DFT results

Si(100)-(2×1), with one H on each dimer atom, band of the bend of SiH bonded to three Si (4 modes per cell) at the reacting site before the step Si-H* + MoO2Cl2 → Si-MoO2Cl* + HCl, 1.2 nm² cell; PBEsol (remark: not checked against measurements; rough, from few k-points); sum of the two in-plane components of the infrared intensity per cell 1200 km/mol
hydroxylated monoclinic HfO2(-111), with 2.3 terminal OH and 2.3 bridging OH per nm², band of the umbrella of CH3 bonded to O (3 modes per cell) at the reacting site after the step O-H* + Hf(OMe)4 → O-Hf(OMe)3* + MeOH, 1.3 nm² cell; rev-vdW-DF2 (remark: not checked against measurements; the product may have lower forms); IR intensity per cell from the dynamic dipole normal to the surface 2.2 km/mol
α-cristobalite SiO2(101) with 4.9 NH2 per nm², band of the Si-N stretch of NH2 bonded to Si (mixed with the motion of the slab's own bonds; 7 modes per cell), 1.6 nm² cell; PBEsol (remark: not checked against measurements; one of several forms of this termination; rough, from few k-points); sum of the two in-plane components of the infrared intensity per cell 150 km/mol
H-terminated diamond(111) (one H per surface C atom), band of the C-H stretch of CH bonded to three C (5 modes per cell) at the reacting site before the step C-H* + MoO2Cl2 → C-MoO2Cl* + HCl, 0.9 nm² surface cell; r²SCAN+rVV10 (remark: not checked against measurements); IR intensity per cell from the dynamic dipole normal to the surface 77 km/mol
β-Si3N4(0001) with 6.0 NH2 and 6.0 NH per nm², band of the rock of CH3 bonded to N (mixed with the rock of CH3 bonded to C; the lower in wavenumber of 2 such; 5 modes per cell) at the reacting site after the step N-H* + Hf(NEtMe)4 → N-Hf(NEtMe)3* + HNEtMe, 1.5 nm² cell; PBEsol (remark: not checked against measurements; the product may have lower forms; rough, from few k-points); sum of the two in-plane components of the infrared intensity per cell 24 km/mol
hydroxylated α-Al2O3(0001), with 15.3 bridging OH per nm², band of the scissor of SiH2 bonded to Cl and O (mixed with the wag of SiH2 bonded to Cl and O; one mode per cell) at the reacting site after the step O-H* + SiH2Cl2 → O-SiH2Cl* + HCl, 1.4 nm² cell; PBEsol (remark: not checked against measurements; the product may have lower forms); IR intensity per cell from the dynamic dipole normal to the surface 80 km/mol